otherwise H-terminated Si(110), reaction AsH2* + H* → AsH* + H2(g) (elimination from an adsorbed fragment; the group's H leaves with the other site's H) at two bonded surface atoms (Si-AsH2 and Si-H), computational cell spanning 1.25 nm^2
functional: r2SCAN+rVV10
remark: the path's product lies well above the lowest
μ_after − μ_before for the surface in this step (per cell, outward component, without any gaseous product): -0.05 e Å